DFT results

crystal & case & method & remark & defect level (+1/0) above E_V of 4H-SiC [eV] & defect level (0/-1) above E_V of 4H-SiC [eV] \\
\hline
Si vacancy near the interface of SiO2 on 4H-SiC(11-20) & 2.3 Å from interface 1, 4H-SiC side & r²SCAN & one site in one model; the defect moves or rebonds away from this site; a broken-symmetry spin state; the same calculation in HSE06 missed its lab check & 1.49 & 1.82 \\